First-principles data

tungsten disulphide, W recoil, 2H polytype, coordination 6 to S, 150-atom box at 0 K, r2SCAN+rVV10-relaxed lattice, recoil direction about 3° from [10-10], 65° away from a neighbour bond, impact parameter 1.4 Å relative to the W atom 2.8 Å ahead, single 35.7 eV recoil trajectory by r²SCAN molecular dynamics => kinetic energy of the primary knock-on atom at 96.46 fs 0.32 eV, kinetic energy of the primary knock-on atom at 144.02 fs 0.24 eV, kinetic energy of the primary knock-on atom at 213.03 fs 0.65 eV, kinetic energy of the primary knock-on atom at 317.05 fs 1.82 eV, kinetic energy of the primary knock-on atom at 470.63 fs 0.90 eV, kinetic energy of the primary knock-on atom at 707.81 fs 0.36 eV